DFT results

monoclinic HfO2 in P21/c, Co on Hf's site, charge 0, spin 5/2, about C1 symmetry, nucleus: O with 1 Co at 2.11 Å and 3 Hf at 2.14 to 2.26 Å, 2.11 Å from the atom with the most spin
functional: HSE06
remark: a lower, rearranged state exists
principal component of A(¹⁷O) with the smallest absolute value: -4.93 MHz
¹⁷O principal hyperfine coupling constant (middle by magnitude): -5.89 MHz
largest-magnitude principal value of the ¹⁷O hyperfine tensor: -15.2 MHz
A_iso^core(¹⁷O): 3.00 MHz

α-quartz silicon dioxide in P3221, fluorine–aluminum defect pair (F_O–Al_Si), charge -1, spin 1/2, about C1 symmetry, nucleus: O with 2 Si at 1.60 to 1.63 Å, 1.63 Å from the atom with the most spin
functional: HSE06
remark: this charge is never the stable one
principal component of A(¹⁷O) with the smallest absolute value: -36.6 MHz
¹⁷O principal hyperfine coupling constant (middle by magnitude): -37.2 MHz
largest-magnitude principal value of the ¹⁷O hyperfine tensor: -52.1 MHz
A_iso^core(¹⁷O): 3.05 MHz

alpha-Al2O3 in R-3c, F on O's site, charge 0, spin 1/2, about C2 symmetry, nucleus: O with 4 Al at 1.87 to 1.99 Å, 1.89 Å from the atom with the most spin, mean of 2 alike
functional: HSE06
remark: this charge is never the stable one
principal component of A(¹⁷O) with the smallest absolute value: -49.8 MHz
¹⁷O principal hyperfine coupling constant (middle by magnitude): -49.9 MHz
largest-magnitude principal value of the ¹⁷O hyperfine tensor: -57.2 MHz
A_iso^core(¹⁷O): 0.79 MHz